Within PBE, NbC on nitride planes Al·Al·Al·Al·Al·Al·Al·Al·Al·Al·Al·Al·Al on GaN at −2% strain, Al in channel plane 6 (remark: planes in order from the GaN) is found to have a 2DEG density of 16.3 10¹²/cm², an average barrier height of 1.88 eV, a min. buckling of a nitride atomic layer of 0.61 angstrom, a depth of the two-dimensional electron gas of 16.0 angstrom and a subband splitting energy of 0.212 eV.